DFT results

Ga on Ti's site in amorphous Ti47N33O20, mean over sites by RPBE on r2SCAN geometries (remark: not checked against measurements; a learned potential made the glass; some hops don't start from their lowest state; only 2 sites gave a value; sites were chosen for an easy hop of the host's atom) => defect-pair binding energy with a neighbouring V_Ti (positive: attractive, negative: repulsive) 0.03 eV, vacancy-mediated migration barrier into an adjacent Ti vacancy 0.31 eV, vacancy-hop activation energy relative to Ti self-diffusion (migration barrier difference minus binding energy) -0.67 eV
substitutional gold on an titanium site in a-Ti42Si8N50, mean over sites by DFT (r2SCAN) (remark: not checked against measurements; a learned potential made the glass; some hops don't start from their lowest state; only 1 site gave a value; sites were chosen for an easy hop of the host's atom) => defect-pair binding energy with a neighbouring V_Ti (positive: attractive, negative: repulsive) -0.54 eV
Be on Ti's site in amorphous TiN, mean over sites by PBEsol on r2SCAN geometries (remark: not checked against measurements; a learned potential made the glass; only 2 sites gave a value; sites were chosen for an easy hop of the host's atom) => defect-pair binding energy with a neighbouring V_Ti (positive: attractive, negative: repulsive) -0.13 eV
substitutional magnesium on an titanium site in a-TiB2, mean over sites by RPBE on r2SCAN geometries (remark: not checked against measurements; a learned potential made the glass; sites were chosen for an easy hop of the host's atom) => defect-pair binding energy with a neighbouring V_Ti (positive: attractive, negative: repulsive) 0.14 eV